At the r2SCAN + T-matrix and Boltzmann transport level, Li in an interstitial position in zincblende GaAs (defects of charge +1, ignoring scattering from mobile carriers) (remark: this method missed its lab check on dopants that give free carriers; the defect's scattering is probably a little low) shows a lattice thermal conductivity at 300 K (1e17 defects/cm³) of 42.6 W/(m K), a lattice thermal conductivity at 300 K (1e18 defects/cm³) of 42.5 W/(m K), a lattice thermal conductivity at 300 K (1e19 defects/cm³) of 41.5 W/(m K), a lattice thermal conductivity at 300 K (1e20 defects/cm³) of 35.6 W/(m K) and a lattice thermal conductivity at 300 K (1e21 defects/cm³) of 22.3 W/(m K).

At the HSE06 (partly with r2SCAN force constants) + T-matrix and Boltzmann transport level, Fe in an interstitial position in diamond (C) (charge -2, defect conc. 1E20 cm-3, w/o free-carrier scattering) (remark: the same calculation in r2SCAN missed its lab check on dopants that give free carriers; from a small supercell, whose images affect the defect strongly) shows a lattice thermal conductivity at 300 K (with only the defect's force-constant change, as if it had no mass) of 677 W/(m K).